Calculated properties

Y-Ru-Fe-Zn compound Y2RuFeZn (Imm2) by r2SCAN -> E_f -0.23 eV per atom
Cu2GeSTe2 (Imm2), +3% uniaxial strain along [001], other dimensions held by HSE06 -> calculated E_gap 0.00 eV
cesium rubidium lithium chloride (CsRbLi2Cl4) (Amm2) by PET-OMat-S (machine-learned potential) -> Debye temperature from elastic wave velocities 190.4 K
lead tin selenide (Pb3SnSe4) (R-3m), -1% biaxial strain in the (0001) plane by r2SCAN -> calculated E_gap 0.21 eV
Ta-Nb-Ni compound TaNbNi (Fmmm) by PBEsol -> D(E) averaged from about 0.2 eV below to about 0.2 eV above EF 1.082 states/eV per atom, shear modulus (VRH average) 76.70 GPa, VRH-averaged elastic modulus E 206.3 GPa, direction-averaged Drude plasma frequency 3.991 eV, direction-averaged resistivity scaling figure of merit (ρ0λ) 9.064 10⁻¹⁶ Ω m², Poisson's ratio from the Hill-averaged bulk and shear moduli 0.344
CsKPdI2Cl2 (P2/m) by SevenNet-l3i5 (machine-learned potential) -> E_f -1.28 eV per atom
Sc2AlN3 (Immm) by PBEsol (remark: without LO-TO splitting) -> highest-frequency Γ mode without LO–TO splitting 624 cm^-1
Mg-La-Zn-Cd compound MgLaZn2Cd (I-4m2), on the lattice of MgLaZn2In by r2SCAN -> ρ0λ along c 13.87 10⁻¹⁶ Ω m²
Fe2Ga2Ge (P-3m1) by r2SCAN+rVV10 (remark: not the ground state) -> net magnetic moment μ 0.85 Bohr magnetons per atom
lead magnesium tin sulfide (PbMgSnS3) (Imm2) by HSE06 -> calculated E_gap 0.74 eV
Mg3SSe2 (Immm), at 10 GPa by PET-MAD-S 1.6 (machine-learned potential) -> volume per atom 17.4 A^3/atom
Ta-Zn-Al compound Ta2ZnAl (Amm2) by HISS -> volume per atom 16.2 A^3/atom